With r2SCAN meta-GGA, we obtain for Ru impurity at the Sigma 3 (111) symmetric tilt boundary about [1-10] in bcc W (segregation site: most compressed W, boundary area per solute atom = 0.70 nm²) (remark: this method missed its lab check) a segregation energy from a substitutional site in bulk W (negative if bound) of -1.54 eV.